Calculated properties

According to ωB97M-V/SMD//B3LYP-D4, the first intermediate in the aqueous cleavage of the Ti-N bond of Ti(OH)3-NHTi(OH)3 (a cluster model of the oxidised surface of a nitride of Ti) by HF2⁻ with NH4⁺ (3 further explicit waters, etchant at 1 mol/L, its parts already together, a path on which the metal first binds the new group; at this point: with the bond whole and a new group other than water on the metal) has a Ti-N Wiberg bond order (bond to the leaving group) of 0.51. At the r²SCAN+rVV10 level, the ligand transfer F* + SiF3Cl → Cl* + SiF4, which hands Cl to a top Ga atom (originally bonded to 3 F and 2 O) on fluorinated β-Ga2O3(010), with 11.6 F per nm² (1.37 nm² cell) (remark: not checked against measurements; the ligand ends on another atom; the surface is metastable, as it has a lower form) shows a reaction energy (from the separated reactants to the separated products) of -0.88 eV. According to r²SCAN + spin-orbit coupling, YCoSi2 [Cmcm] (remark: not checked against measurements) has a ballistic conductance per area (across the (111) plane) of 0.685 ×10¹⁵ S/m² and a ballistic conductance per area (mean over all planes) of 0.586 ×10¹⁵ S/m². According to r2SCAN meta-GGA, an O atom (of a hydroxyl; neighbours Ga at 1.93 Å (which has 4 O), Ga at 1.98 Å (4 O); H at 0.975 Å; 0.98 Å from the defect) at interstitial H (charge +1; as a hydroxyl; nearest metals Ga at 2.4 Å, Ga at 2.5 Å, Zn at 2.8 Å, In at 3.4 Å and Zn at 3.5 Å) in amorphous In-Ga-Zn oxide (In:Ga:Zn = 1:3:6) (remark: such values missed their lab check; a learned potential made the glass) has a quadrupole coupling C_Q of ¹⁷O of 6.87 MHz and a field-gradient asymmetry η of 0.79. At the r²SCAN on HSE06 geometries level, the C–Be complex (C(N)–Be(Al)) in wurtzite aluminum nitride [P63mc] (charge +1, spin 1/2, about Cs symmetry, nucleus: Al with 3 N at 1.86 to 1.88 Å and 1 C at 1.94 Å, 1.94 Å from the atom with the most spin) (remark: this charge is never the stable one; the isotropic part lacks core polarization) shows an isotropic ²⁷Al hyperfine coupling a of -23.0 MHz and an axial ²⁷Al hyperfine coupling b (A∥ = a + 2b) of -0.40 MHz. At the G0W0@ωB97X-D3(BJ)//ωB97X-D3(BJ) level, gaseous BHI2 (name: diiodoborane) shows a binding energy of occupied level 1 (counted from the highest, with levels of like energy grouped) of 9.8 eV, a binding energy of occupied level 2 (counted from the highest, with levels of like energy grouped) of 10.1 eV, a binding energy of occupied level 3 (counted from the highest, with levels of like energy grouped) of 11.2 eV, a binding energy of occupied level 4 (counted from the highest, with levels of like energy grouped) of 12.4 eV, a binding energy of occupied level 5 (counted from the highest, with levels of like energy grouped) of 13.4 eV and a binding energy of occupied level 6 (counted from the highest, with levels of like energy grouped) of 16.7 eV. According to PW6B95-D3(BJ)//ωB97X-D3(BJ), the pre-reaction complex of the gas-phase protolysis PtF6 + CH3CH(CH3)OH → Pt(CH3CH(CH3)O)F5 + HF (triplet spin state) (remark: not checked against measurements; strong spin-orbit coupling is left out) has an enthalpy at 298 K relative to the separated reactants of -155.2 kJ/mol. According to HSE06 hybrid DFT, Be on Ta's site in ferroelectric LiTaO3 [R3c] (remark: a charge may not be stable; the host's gap is unsure) has a transition level above valence band (+2/+1) of 1.81 eV, a transition level below conduction band (+2/+1) of 3.62 eV, a transition level above valence band (+1/0) of 2.05 eV and a transition level below conduction band (+1/0) of 3.38 eV. At the r2SCAN meta-GGA level, antipolar Pbca-ZrO2 with 12.5% of the host cations replaced by scandium and 3.12% of the oxygen sites left vacant to compensate (in-plane lattice fixed to the polar phase's (001) plane at -2% biaxial strain, most stable orientation of this phase, one Zr28Sc4O62 special quasirandom structure) (remark: not checked against measurements; the polar phase is strongly distorted) shows an energy relative to the polar Pca21 film of -30.0 meV per formula unit. At the PBEsol (partly with r²SCAN force constants) + T-matrix and Boltzmann transport level, a substitutional Mn impurity at the Ga site in zinc-blende gallium antimonide [F-43m] (1 × 10^20 defects per cm^3, each with charge -1 and 5 unpaired electrons, no phonon scattering by free carriers) (remark: the same calculation in r2SCAN missed its lab check on dopants that give free carriers; the defect's scattering is probably a little low; leaves out scattering by the defect's spin or reorientation; the host's gap nearly or wholly closes in this functional) shows a mean phonon-defect scattering rate (0.5 THz) of 0.14 ns⁻¹, a mean phonon-defect scattering rate (1 THz) of 5.6 ns⁻¹, a mean phonon-defect scattering rate (1.5 THz) of 45 ns⁻¹, a mean phonon-defect scattering rate (2 THz) of 33 ns⁻¹ and a mean phonon-defect scattering rate (3 THz) of 4.2 ns⁻¹. At the transition-state theory on r²SCAN+rVV10 with PBEsol's prefactor level, a single aluminum adatom at an A-type step, with its square microfacet, on Pd(111) (remark: this method missed its lab check on barriers; the adatom is metastable, as it's lower once it enters or rearranges the surface; the slab's magnetism may be an artefact) shows a rate per path of hopping along the step's foot (25 °C) of 700 s⁻¹, a rate per path of hopping along the step's foot (100 °C) of 71000 s⁻¹, a rate per path of hopping along the step's foot (250 °C) of 1.4e+07 s⁻¹ and a rate per path of hopping along the step's foot (400 °C) of 2.6e+08 s⁻¹. According to transition-state theory with Eckart tunneling on PW6B95-D3(BJ)//ωB97X-D3(BJ), the gas-phase oxidative addition Rh(C2H4)2(acac) + HBr → RhH(C2H4)2(acac)Br (acac: acetylacetonate) (remark: the same calculation in ωB97M-V missed its lab check on rates; part of the path wasn't followed, so the barrier may be higher; may be far slower at low pressure) has a log10 of the rate constant in cm³ molecule⁻¹ s⁻¹ (100 °C, high-pressure limit) of -18.7, a log10 of the rate constant in cm³ molecule⁻¹ s⁻¹ (200 °C, high-pressure limit) of -17.5, a log10 of the rate constant in cm³ molecule⁻¹ s⁻¹ (300 °C, high-pressure limit) of -16.8 and a log10 of the rate constant in cm³ molecule⁻¹ s⁻¹ (400 °C, high-pressure limit) of -16.2. At the ωB97M-V//r²SCAN+rVV10 level, the reaction Cl* + H* → HCl(g) (recombinative desorption) at two bonded surface atoms (In-Cl and P-H) on otherwise clean InP(111)A with the 2×2 reconstruction (1.80 nm² surface cell) (remark: r2SCAN+rVV10 missed its lab check on barriers) shows an activation barrier of 1.46 eV, a reverse barrier (from the adsorbed products) of 0.33 eV and an overall barrier (largest rise from any state to a later one, desorption included) of 1.47 eV. At the DFT-LDA level, R-type (parallel) bilayer GaSe with the stacking sequence AbbA BccB (under +2% biaxial strain, stacking listed bottom to top, anions in uppercase) (remark: not checked against measurements) shows a valence band maximum relative to the vacuum above of -5.534 eV and a conduction band minimum relative to the vacuum above of -4.423 eV. According to LAK on r²SCAN geometries, an In atom (neighbours O at 2.05, 2.10, 2.15 and 2.20 Å; H at 2.01 Å; nearest metal Zn at 2.97 Å; 2.01 Å from the defect) at an O vacancy holding one H (charge 0; as H on metal; the missing O was bonded to 1 In and 2 Zn; nearest metals Zn at 1.5 Å, Zn at 2.2 Å, In at 2.3 Å, Ga at 3.0 Å and Zn at 3.4 Å) in low-density a-InGaZnO4 model with ρ = 5.53 g·cm⁻³ (remark: a learned potential made the glass; it may ionize in a larger cell; this form is never the stable one in HSE06) has a net s spin on the atom (in its PAW sphere) of 0.020 electrons, a net p spin on the atom (in its PAW sphere) of 0.024 electrons and a net d spin on the atom (in its PAW sphere) of 0.007 electrons. According to HSE06 ΔSCF on r²SCAN+rVV10 geometries, a surface N atom (bonded to 3 Ga, and to C of the adsorbate; 0.1 Å above the adsorbate-free surface's top heavy atom) beside intact adsorbed hexafluoroacetylacetone (enol) on clean GaN(10-10) (at a coverage of 1.01/nm²) (remark: its lab check passed, but had no case like this; at best metastable, as a reacted form is lower) has a core-level N 1s binding energy (from the vacuum level of the adsorbate-free surface, calibrated to one measured line) of 402.58 eV and a core-level N 1s binding-energy shift (relative to the substrate's own line) of 0.79 eV.